## Dy2O3 [Ia-3], Sn on Dy's site, site 8a at 0 0 0
r²SCAN with HSE06 band edges results
free-to-bound emission linewidth at 300 K (hole capture in charge state -1): 0.67 eV

## black ZnP2, S_P, Wyckoff position 4e at (0.38, 0.57, 0.72)
HSE06 results
emission linewidth at 300 K for electron capture by the +1 charge state: 0.32 eV

## MgCd3Te4 [P-43m], Cd vacancy
r²SCAN+rVV10 with HSE06 band edges results
remark: further charges may be stable
emission linewidth at 300 K for electron capture by the -1 charge state: 0.36 eV

## AgZnPS4 [Pna21, orthorhombic], F_S, 4a site at (0.17, 0.95, 0.85)
r²SCAN with HSE06 band edges results
emission linewidth at 300 K for electron capture by the 0 charge state: 0.53 eV

## BaGa2Ge2O8 [P21/c], Sb on Ge's site, site 4e at 0.44 0.7 0.07
r²SCAN with HSE06 band edges results
free-to-bound emission linewidth at 300 K (hole capture in charge state 0): 0.81 eV

## CdZn2S3 [Cc], interstitial S
r²SCAN with HSE06 band edges results
emission linewidth at 300 K for electron capture by the +1 charge state: 0.36 eV

## Y3ONS2 [C2/m], substitutional manganese impurity at the yttrium site, Wyckoff site 4i, x = 0.39, y = 0, z = 0.06
r²SCAN with HSE06 band edges results
free-to-bound emission linewidth at 300 K (hole capture in charge state -1): 0.55 eV

## Y3IrO6 [R-3, rhombohedral], V_Ir, 3a site at (0, 0, 0)
r²SCAN with HSE06 band edges results
remark: further charges may be stable
emission linewidth at 300 K for electron capture by the -2 charge state: 0.58 eV

## LiAuF4 [C2/c, monoclinic], F_i
r²SCAN with HSE06 band edges results
free-to-bound emission linewidth at 300 K (hole capture in charge state -1): 0.56 eV

## Si2Se3S [Cm, monoclinic], N_S
r²SCAN+rVV10 with HSE06 band edges results
remark: further charges may be stable
emission linewidth at 300 K for electron capture by the 0 charge state: 0.51 eV

## BaGaAlTe4 [P4/nbm, tetragonal], Si_Al
r²SCAN+rVV10 with HSE06 band edges results
free-to-bound emission linewidth at 300 K (hole capture in charge state 0): 0.22 eV

## ZnMoTeO6 [P21212, orthorhombic], Ho_Te
r²SCAN+rVV10 with HSE06 band edges results
emission linewidth at 300 K for electron capture by the 0 charge state: 0.62 eV